Computed values

trigonal Mg3AsP (P3m1)
functional: r2SCAN+rVV10
bulk modulus K: 63 GPa

orthorhombic Ge2S3 (Pnma)
functional: the study of doping limits (r2SCAN+rVV10, against HSE06's band edges)
n-type doping limit below the conduction band minimum: -0.26 eV

monoclinic Ca3Dy2O6 (C2/m)
functional: DFT (r2SCAN)
theoretical density: 5.48 g cm⁻³
formation energy with respect to competing phases: 94 meV per atom

NiCuZn2 (P4/mmm), (101) surface, no spin
functional: DFT (r2SCAN)
E_surf: 1.6 J/m2